DFT results

| crystal | space group | method | remark | highest zone-center phonon frequency [cm-1] |
|---|---|---|---|---|
| Hg2Zn3Se4Te | Imm2 | MACE-MPA-0 (machine-learned potential) | without LO-TO splitting | 205 |
| rhombohedral Ba₂Pt₂Al | No. 166 | SevenNet-0 (machine-learned potential) | without LO-TO splitting | 276 |
| orthorhombic MnFe₂Co | No. 25 | PET-OMat-S (machine-learned potential) | without LO-TO splitting | 310 |
| Cs2NH5 | Cm | DFT (PBEsol) | without LO-TO splitting | 3197 |
| orthorhombic SrY₂Te₄ | No. 63 | PET-OMat-S (machine-learned potential) | without LO-TO splitting | 178 |
| rhombohedral Na₂ZrTeO₆ | No. 148 | SevenNet-l3i5+D3(BJ) (machine-learned potential) | without LO-TO splitting | 832 |
| tetragonal SrAu₅Zn | No. 119 | DFT (PBEsol) | without LO-TO splitting | 181 |
| tetragonal Nb₄CrN₅ | No. 87 | DFT (PBEsol) | without LO-TO splitting | 591 |
| orthorhombic CsRbAuP | No. 40 | PET-MAD-S 1.6 (machine-learned potential) | without LO-TO splitting | 285 |
| tetragonal Pt₄AuCu | No. 123 | EAM (force field) | without LO-TO splitting | 217 |
| orthorhombic NbIrB₃ | No. 63 | PET-MAD-S 1.6 (machine-learned potential) | without LO-TO splitting | 796 |
| orthorhombic Pt₄Pd₅Zn | No. 47 | DFT (PBEsol) | without LO-TO splitting | 215 |
| monoclinic IrCo₂Cu₂Al₅ | No. 12 | SevenNet-0 (machine-learned potential) | without LO-TO splitting | 324 |
| Ag5Cu2 | R-3m | DFT (PBEsol) | without LO-TO splitting | 240 |
| Sr4CaZn | P4/mmm | DFT (PBEsol) | without LO-TO splitting | 126 |
| rhombohedral CdZn₄S₂Se₃ | No. 160 | PET-OMat-S (machine-learned potential) | without LO-TO splitting | 315 |